CdGaSbTe (R3m) was studied in QSGW, where its calculated band gap equals 0.82 eV.

Within HSEsol, MgGeAs2 (I-42d) is found to have a calculated band gap of 1.58 eV.

Within r2SCAN meta-GGA, YAuIn2 (Cmcm) is found to have a calculated band gap of 0.00 eV.

Sr2P2S6 (R-3) was studied in r2SCAN+rVV10, where its calculated band gap equals 3.42 eV.

Within r2SCAN+U, BaMnGaF7 (C2/c) is found to have a calculated band gap of 4.12 eV.

CuVO(SeO3)2 (P21/c) was studied in r2SCAN+U, where its calculated band gap equals 1.14 eV.

Within r2SCAN meta-GGA, LaIn4 (Imma) is found to have a calculated band gap of 0.00 eV.

Within HSE06 hybrid DFT, PtAlO4 (I41md) is found to have a calculated band gap of 0.27 eV.

defect chalcopyrite zinc aluminum telluride was studied in HSE06 hybrid DFT, where its calculated band gap equals 2.45 eV.

briartite (Cu2FeGeS4) was studied in HSE06 hybrid DFT, where its calculated band gap equals 1.94 eV.

LiZr2S4 (Fd-3m) was studied in r2SCAN+rVV10, where its calculated band gap equals 0.00 eV.

Ba3WN4 (Pbca) was studied in HSEsol, where its calculated band gap equals 2.87 eV.

Sr2AlO3F (P4/nmm) was studied in DD-RSH-CAM with spin-orbit coupling, where its calculated band gap equals 7.03 eV.

NaMn2Cl6 (C2/m) was studied in r2SCAN meta-GGA, where its calculated band gap equals 0.18 eV.

NdRhCu (Imma) was studied in r2SCAN meta-GGA (remark: 4f levels left out), where its calculated band gap equals 0.00 eV.

Within r2SCAN meta-GGA, Ti5Ru (P4/mmm) is found to have a calculated band gap of 0.00 eV.